Crystal & Space group & Theory & Remark & Heat of formation [eV/atom] & observed \\
\hline
MnFeCr4S8 & F-43m & DFT-PBEsol & not the ground state & -0.60 & - \\
LaYAl2O6 & I-42m & DFT-PBEsol & - & -3.43 & - \\
ordered CuS0.5Te0.5 & Cm & DFT-PBEsol & - & -0.10 & - \\
ZrNb2N3 & I4/mmm & rev-vdW-DF2 & doubtful: it includes the strain energy of another functional's geometry & -1.49 & - \\
CoNiSn2 & P4/mmm & DFT-PBE & - & 0.09 & - \\
MoGeSi & I4mm & WC & doubtful: it includes the strain energy of another functional's geometry & -0.37 & - \\
Li2TaNbO6 & C2/m & DFT (r2SCAN) & doubtful: it includes the strain energy of another functional's geometry & -2.77 & - \\
ordered GeSe0.75Te0.25 & P4mm & SevenNet-0 (machine-learned potential) & doubtful: it includes the strain energy of another functional's geometry & -0.18 & - \\
Li8TiO6 & P6_3cm & DFT-PBE & doubtful: it includes the strain energy of another functional's geometry & -2.15 & - \\
PbSnS2 & Imma & MACE-MPA-0 (machine-learned potential) & - & -0.47 & - \\
HgZnSeTe & R3m & MACE-MPA-0 (machine-learned potential) & - & -0.34 & - \\
Zn2SiO4 & I4/mmm & DFT (LDA) & - & -1.86 & Zn2SiO4 (R-3): formation enthalpy = -391.3 kcal/mol (298 K) \\